DFT results

When a neutral missing platinum atom in PtSSe [#164] (24-atom cell, from the pure elements) is calculated with r²SCAN+rVV10 (remark: doubtful: it includes the strain energy of another functional's geometry), the defect formation enthalpy ΔHf is 3.7 eV.
We ran LDA on the (100) surface of CaPdAlSi2 [I-4m2] (6.1 Å film) (remark: doubtful: it includes the strain energy of another functional's geometry) and found that its specific surface energy is 1.4 J/m².
When a neutral missing palladium atom in Ca2Pd2Cu [#71] (30-atom cell, from the pure elements) is calculated with MS-PBEl (remark: doubtful: it includes the strain energy of another functional's geometry), the defect formation enthalpy ΔHf is 1.7 eV.
We ran SevenNet-0 (machine-learned potential) on indium substituting for zinc in BaPtZn [#194] (1 in 12) and found that its ΔE_sub is 0.0 eV.
When TiNb4Mo5 [#123] is calculated with r²SCAN+SOC, the density of states within about 0.2 eV of the Fermi energy is 0.831 states/eV per atom.
We ran r²SCAN on neutral interstitial nitrogen in Ag6Cu [#139] (35-atom cell) and found that its maximum host-atom displacement is 0.380 Å.
When RbNaCuAs [#11] is calculated with PBEsol, the CBM effective mass is 0.24 m0.
When manganese substituting for germanium in CaIrO3-type magnesium metagermanate (1 in 6) is calculated with PBEsol+DMFT, the maximum long-time d-shell magnetic moment in the paramagnetic phase is 2.979 μB and the largest equal-time local magnetic moment of any d shell is 3.176 μB.
We ran rVV10 on a nanosheet of ordered TiSnS0.5Se3.5 [#8] (1 layer) and found that its energy of cleavage is 0.4 J/m².
When a nanosheet of NiS6F2 [#12] (1 layer) is calculated with HSE06 (remark: not the ground state), the maximum atom-resolved spin moment is 1.711 μB.
When molybdenum substituting for tantalum in B-tantalum(V) oxide (25% Mo) is calculated with GW (G0W0@r²SCAN), the theoretical width of the largest electronic gap close to EF is 1.958 eV and the theoretical energy gap between occupied and unoccupied states is 1.552 eV. In experiments on undoped Ta2O5 (phase not stated), the band gap is 4.0 eV (approximate).
When RuCo2Ni2Al5 [#8] is calculated with r²SCAN, the mean atomic volume is 12 Å3/atom.
We ran r²SCAN on the (110) surface of CaHf4Zn5 [P4/mmm] (7.0 Å film) and found that its specific surface energy is 1.5 J/m².
When a neutral Ga vacancy (site 2 of 4) in Ga4Al3N5P2 [Cm] (28-atom cell, from the pure elements) is calculated with r²SCAN+D4 (remark: doubtful: it includes the strain energy of another functional's geometry), the defect formation enthalpy ΔHf is 6.1 eV.
We ran HISS on MgCoO3 (10-11) [#148] (8.1 Å film) and found that its maximum atom-resolved spin moment is 2.214 μB.
We ran PBEsol on Zr2Ti2CrN5 (1 1 0) [#139] (4.4 Å film) (remark: doubtful: the cell isn't fully relaxed) and found that its net magnetic moment μ is 0.2 μ_B/atom.